Calculated properties

The neutral Li vacancy (V_Li) (site 2 of 2) in lithium tantalum niobium oxide (Li2TaNbO6) [R3, rhombohedral] (40-atom host supercell) was studied in DFT (PBE), where its mean radial shift ⟨Δr⟩ of the defect's first neighbours (negative if inward) equals 0.115 Å and its maximum atomic displacement in the host lattice equals 0.159 Å.

Within DFT (PBE), a neutral Pt vacancy in L11 PtCu [R-3m] (32-atom cell) is found to have a mean radial shift ⟨Δr⟩ of the defect's first neighbours (negative if inward) of -0.049 Å and a maximum atomic displacement in the host lattice of 0.057 Å.

A neutral B-on-As antisite in cubic BAs [F-43m] (32-atom cell) was studied in r2SCAN meta-GGA, where its mean radial shift ⟨Δr⟩ of the defect's first neighbours (negative if inward) equals -0.242 Å and its maximum atomic displacement in the host lattice equals 0.242 Å.

Within DFT (PBE), the neutral Ge vacancy (V_Ge) in GeSi2N4 [P2_1/m, monoclinic] (28-atom host supercell) is found to have a mean radial shift ⟨Δr⟩ of the defect's first neighbours (negative if inward) of 0.095 Å and a maximum atomic displacement in the host lattice of 0.147 Å.

Within DFT (PBE), a neutral Co vacancy in delafossite PdCoO2 [R-3m] (28-atom cell) is found to have a mean radial shift ⟨Δr⟩ of the defect's first neighbours (negative if inward) of 0.109 Å and a maximum atomic displacement in the host lattice of 0.114 Å.

Within r2SCAN meta-GGA, the neutral Si vacancy (V_Si) (site 2 of 2) in ordered Ge0.25Si0.75O2 [Cmmm, orthorhombic] (24-atom host supercell) is found to have a mean radial shift ⟨Δr⟩ of the defect's first neighbours (negative if inward) of 0.109 Å and a maximum atomic displacement in the host lattice of 0.122 Å.

A neutral Pt-on-Ni antisite (next to 2 Co, 2 Mn, 2 Ni and 6 Pt) in MnCoPt3Ni3 [P-4m2] (32-atom cell) was studied in DFT-LDA, where its mean radial shift ⟨Δr⟩ of the defect's first neighbours (negative if inward) equals 0.041 Å and its maximum atomic displacement in the host lattice equals 0.063 Å.

Within DFT (PBE), the neutral Al vacancy (V_Al) (6-fold site) in spinel CuAl5S8 (28-atom host supercell) is found to have a mean radial shift ⟨Δr⟩ of the defect's first neighbours (negative if inward) of 0.030 Å and a maximum atomic displacement in the host lattice of 0.138 Å.

Within PBE+D3(BJ), the neutral Ga vacancy (V_Ga) in ordered In0.5Ga0.5S [R3m, rhombohedral] (28-atom host supercell) is found to have a mean radial shift ⟨Δr⟩ of the defect's first neighbours (negative if inward) of -0.540 Å and a maximum atomic displacement in the host lattice of 1.228 Å.

A neutral Se vacancy (site 3 of 4) in 4H-NbSe2 [P-6m2] (36-atom cell) was studied in r2SCAN+D3(BJ), where its mean radial shift ⟨Δr⟩ of the defect's first neighbours (negative if inward) equals 0.272 Å and its maximum atomic displacement in the host lattice equals 0.674 Å.

A neutral Zn antisite on the Mg site (Zn_Mg) in magnesium zinc oxide (Mg2ZnO3) [C2/m, monoclinic] (-1% equibiaxial strain in (11-20) ∥ cubic {110}, supercell size: 24 atoms) was studied in DFT (PBEsol), where its mean radial shift ⟨Δr⟩ of the defect's first neighbours (negative if inward) equals 0.025 Å and its maximum atomic displacement in the host lattice equals 0.030 Å.

Within DFT (PBEsol), the neutral O vacancy (V_O) (next to 2 Ge and 1 Ti) in HfTi2GeO8 [Pmmm, orthorhombic] (36-atom host supercell) is found to have a mean radial shift ⟨Δr⟩ of the defect's first neighbours (negative if inward) of 0.113 Å and a maximum atomic displacement in the host lattice of 0.210 Å.

Within DFT (PBEsol), the neutral O vacancy (V_O) (next to 3 Sn) in cadmium gallium tin oxide (CdGa2SnO6) [P-3m1, trigonal] (30-atom host supercell) is found to have a mean radial shift ⟨Δr⟩ of the defect's first neighbours (negative if inward) of 0.133 Å and a maximum atomic displacement in the host lattice of 0.656 Å.

The neutral W vacancy (V_W) in Ta7W intermetallic [Im-3m, cubic] (32-atom host supercell) was studied in DFT (PBE), where its mean radial shift ⟨Δr⟩ of the defect's first neighbours (negative if inward) equals -0.110 Å and its maximum atomic displacement in the host lattice equals 0.110 Å.

Within DFT (PBEsol), the neutral Ir vacancy (V_Ir) in Mo6IrPt intermetallic [Pm-3, cubic] (32-atom host supercell) is found to have a mean radial shift ⟨Δr⟩ of the defect's first neighbours (negative if inward) of -0.064 Å and a maximum atomic displacement in the host lattice of 0.064 Å.

Within DFT (PBEsol), the neutral O vacancy (V_O) (site 5 of 9) in lanthanum yttrium oxide (La5YO9) [Cm, monoclinic] (30-atom host supercell) is found to have a mean radial shift ⟨Δr⟩ of the defect's first neighbours (negative if inward) of 0.056 Å and a maximum atomic displacement in the host lattice of 0.111 Å.

Within PBE+D3(BJ), a neutral Bi antisite on the Sb site (Bi_Sb) in BiSbSe3 [R3m, rhombohedral] (biaxial ε_∥ = -0.5% on (0001), 35 atoms/cell) is found to have a mean radial shift ⟨Δr⟩ of the defect's first neighbours (negative if inward) of 0.053 Å and a maximum atomic displacement in the host lattice of 0.091 Å.

Within DFT (PBE), the neutral Ge vacancy (V_Ge) in ordered Ge0.5Si0.5O2 [Cmmm, orthorhombic] (24-atom simulation cell, +1.6% equibiaxial strain parallel to (001), a {001} plane of the underlying tetragonal lattice) is found to have a mean radial shift ⟨Δr⟩ of the defect's first neighbours (negative if inward) of 0.091 Å and a maximum atomic displacement in the host lattice of 0.142 Å.

The neutral Sc vacancy (V_Sc) (6-fold site) in scandium gallium aluminum oxide (Sc2GaAlO6) [Cm, monoclinic] (30-atom host supercell) was studied in r2SCAN meta-GGA, where its mean radial shift ⟨Δr⟩ of the defect's first neighbours (negative if inward) equals 0.193 Å and its maximum atomic displacement in the host lattice equals 0.412 Å.

Within rVV10, the neutral W vacancy (V_W) in WMoS2Te2 [P-6m2, hexagonal] (biaxially strained by -1.6% in the (0001) plane (ordered-cell indices), supercell of 24 atoms) is found to have a mean radial shift ⟨Δr⟩ of the defect's first neighbours (negative if inward) of -0.102 Å and a maximum atomic displacement in the host lattice of 0.302 Å.

Within DFT (PBEsol), the neutral Al vacancy (V_Al) (10-fold site) in calcium aluminum arsenide (Ca2Al3As3) [P4mm, tetragonal] (32-atom host supercell) is found to have a mean radial shift ⟨Δr⟩ of the defect's first neighbours (negative if inward) of 0.053 Å and a maximum atomic displacement in the host lattice of 0.498 Å.

Within DFT-LDA, the neutral Al vacancy (V_Al) in aluminum antimonide (AlSb) [P3m1, trigonal] (biaxial ε_∥ = +2.25% on (0001), 36 atoms/cell) is found to have a mean radial shift ⟨Δr⟩ of the defect's first neighbours (negative if inward) of -0.209 Å and a maximum atomic displacement in the host lattice of 0.331 Å.

Within PBE+D3(BJ), a neutral S antisite on the Mo site (S_Mo) in TaMoS2Se2 [P3m1, trigonal] (biaxial ε_∥ = -1.5% on (0001), 24 atoms/cell) is found to have a mean radial shift ⟨Δr⟩ of the defect's first neighbours (negative if inward) of 0.080 Å and a maximum atomic displacement in the host lattice of 0.124 Å.

Within DFT (PBE), a neutral Zr-on-Y antisite (site 1 of 3) in YHfZr2 [P3m1] (48-atom cell) is found to have a mean radial shift ⟨Δr⟩ of the defect's first neighbours (negative if inward) of -0.038 Å and a maximum atomic displacement in the host lattice of 0.079 Å.